With HSE06 hybrid DFT, we obtain for an interstitial W atom (Wᵢ) in alpha-aluminum oxide (charge +1, spin 1/2, about Ci symmetry, nucleus: Al with 6 O at 1.83 to 2.01 Å, 2.86 Å from the atom with the most spin, mean of 2 alike) (remark: the sign means little, as η is near 1) a quadrupole coupling eQVzz/h of ²⁷Al of -2.96 MHz and a field-gradient asymmetry η of 0.98.
Calculations on C on the N site (C_N) in aluminum nitride (charge +2, spin 1/2, about Cs symmetry, nucleus: Al with 3 N at 1.85 to 1.88 Å and 1 C at 1.95 Å, 1.95 Å from the atom with the most spin) with PBEsol on HSE06 geometries (remark: this charge is never the stable one; the ground state is unsure) yield a quadrupole coupling eQVzz/h of ²⁷Al of 4.93 MHz and a net spin on the atom (in its Voronoi cell) of 0.007 electrons.